First-principles data

* monoclinic Sc<sub>6</sub>As<sub>5</sub>Te (C2/m), W substituting for Sc (site 2 of 2), 1 of 18 replaced: r²SCAN a-axis lattice constant 6.756 angstrom, b-axis length 11.72 angstrom, unit-cell parameter c 6.758 angstrom, average nearest-neighbor distance at the 6-coordinate dopant site 2.697 angstrom, volume change per atom -1.301 %
* triclinic Rh<sub>2</sub>Ca<sub>2</sub>As (P-1), Bi substituting for As, 1 of 6 replaced: r²SCAN a-axis lattice constant 5.640 angstrom, b-axis length 5.640 angstrom, unit-cell parameter c 7.682 angstrom, average nearest-neighbor distance at the 4-coordinate dopant site 2.700 angstrom, volume change per atom 2.003 %
* In5Al2P7 (P1): r²SCAN a-axis lattice constant 4.084 angstrom, b-axis length 7.074 angstrom, unit-cell parameter c 12.26 angstrom
* RuCoCuAl (F-43m): GGA-PBEsol a-axis lattice constant 5.785 angstrom, D<sub>calc</sub> 8.595 g/cm3, ⟨d<sub>NN</sub>⟩ 2.505 angstrom, minimum nearest-neighbour distance 2.505 angstrom
* monoclinic MoNbTa<sub>3</sub>S<sub>10</sub> (Cm), Se substituting for S (site 7 of 10), 1 of 30 replaced: r²SCAN+D3(BJ) a-axis lattice constant 5.712 angstrom, b-axis length 3.298 angstrom, unit-cell parameter c 30.53 angstrom, average nearest-neighbor distance at the 3-coordinate dopant site 2.587 angstrom, volume change per atom 0.458 %
* monoclinic Zn<sub>5</sub>Ag<sub>2</sub>Ir (C2/m): r²SCAN a-axis lattice constant 5.631 angstrom, b-axis length 5.631 angstrom, unit-cell parameter c 7.869 angstrom
* tetragonal InPtRh<sub>2</sub> (I4/mmm): r²SCAN a-axis lattice constant 4.031 angstrom, unit-cell parameter c 7.622 angstrom, D<sub>calc</sub> 13.83 g/cm3, ⟨d<sub>NN</sub>⟩ 2.774 angstrom, minimum nearest-neighbour distance 2.774 angstrom
* Y2FePt3Ge4 (P-4m2), Ir substituting for Pt (4-fold site), 1 in 12: r²SCAN a-axis lattice constant 4.127 angstrom, unit-cell parameter c 10.40 angstrom, average nearest-neighbor distance at the 4-coordinate dopant site 2.411 angstrom, volume change per atom -0.143 %
* monoclinic Al<sub>2</sub>Ga<sub>3</sub>BAs<sub>6</sub> (C2): r²SCAN a-axis lattice constant 5.521 angstrom, b-axis length 16.59 angstrom, unit-cell parameter c 5.526 angstrom
* tetragonal ordered WGe<sub>0.2</sub>Si<sub>1.8</sub> (I4mm), Ti substituting for W (site 3 of 5), x_Ti = 10%: r²SCAN a-axis lattice constant 3.221 angstrom, unit-cell parameter c 39.39 angstrom, average nearest-neighbor distance at the 10-coordinate dopant site 2.618 angstrom, volume change per atom 0.292 %
* hexagonal CoFe<sub>3</sub>Nb<sub>2</sub> (P6<sub>3</sub>/mmc): r²SCAN a-axis lattice constant 4.887 angstrom, unit-cell parameter c 7.892 angstrom
* MnFeCo3Ni3 (Pmmm), Mg substituting for Mn, 1 in 4: r²SCAN a-axis lattice constant 3.437 angstrom, b-axis length 3.655 angstrom, unit-cell parameter c 7.165 angstrom, average nearest-neighbor distance at the 12-coordinate dopant site 2.573 angstrom, volume change per atom 0.569 %